First-principles data

compound, space group, system, functional, remark, result
baddeleyite-type hafnia, -, "Al–Sc defect pair (Al_Hf–Sc_Hf), charge -1, spin 1/2, about C1 symmetry, nucleus: Hf with 7 O at 2.03 to 2.29 Å, 2.12 Å from the atom with the most spin", PBEsol on HSE06 geometries, this charge is never the stable one, spin density integrated over the atom's Voronoi cell -0.011 electrons
4H-silicon carbide, "P6_3mc, no. 186", "B–F defect pair (B_Si–F_C), 4H polytype, charge +1, spin 1/2, on the hexagonal site of Si and the quasi-cubic site of C, about C1 symmetry, nucleus: F with 2 Si at 1.83 to 1.85 Å, part of the defect, 2.57 Å from the atom with the most spin", HSE06, this charge is never the stable one, spin density integrated over the atom's Voronoi cell 0.107 electrons; integrated s spin density inside the atomic PAW sphere 0.014 electrons; p-orbital spin population in the atom's PAW sphere 0.018 electrons